Simulation summary

r²SCAN predicts that an In atom (bonded to 6 O; 3.71 Å from the defect) at an O vacancy (charge 0; the missing O was bonded to 2 In and 1 Ga; nearest metals Ga at 1.6 Å, In at 1.9 Å, In at 2.6 Å, In at 3.5 Å and In at 3.7 Å) in amorphous In-Ga-Zn-O (In:Ga:Zn = 3:1:1) (remark: not checked against measurements; a learned potential made the glass; it may ionize in a larger cell; with the core hole its sign may differ) has an initial-state In 1s core-level shift (CLS) from the mean In binding energy in the defect-free film of 0.07 eV and an In 1s binding energy shift in the initial-state approximation, relative to the same atom without the defect of -0.09 eV.

PBE0-D3(BJ)/SMD//B3LYP-D4 predicts that the aqueous cleavage of the Zr-O bond of Zr(OH)3-OSi(OH)3 (a cluster model of a silicate of Zr) by acid hydrolysis with H3O⁺ (3 extra explicit H2O, [etchant] = 1 M, hydrolysis pathway) (remark: this method missed its lab check; the change with temperature is unreliable; the metal has fewer neighbors than in many solids, so may react far more easily than its film; the metal may hold too few waters; ωB97M-V's barriers on metals are below measured ones; forms with a further bridge, which can be much lower, were left out) has a log10 of the pseudo-first-order Eyring rate constant per bond in s⁻¹ at 80 °C and 1 mol/L etchant of 4.7 and a log10 of the pseudo-first-order Eyring rate constant per bond in s⁻¹ at 160 °C and 1 mol/L etchant of 6.0.